First-principles data

TaMnAl in No. 74 by r2SCAN meta-GGA → shear modulus of elasticity 128 GPa, E-modulus 298 GPa, Poisson ratio (ν) 0.17, mass density 9.72 g/cc, K 149 GPa, universal elastic anisotropy index 0.01
C7H4CdN4O3 in P21/c by r²SCAN+rVV10 → hole mass mh at 11 degrees from [101] 24 mₑ, b-axis hole effective mass 25 mₑ
Sr2FeSbO6 in No. 87 by HSE06 hybrid DFT → calculated minimum direct energy gap 3.59 eV, calculated SOC-corrected band gap 3.46 eV
Tl2Hg3S4 in No. 15 by r²SCAN+rVV10 → ⟨q_Bader⟩(Tl) 0.59 e, ⟨q_Bader⟩(Hg) 0.52 e, ⟨q_Bader⟩(S) -0.68 e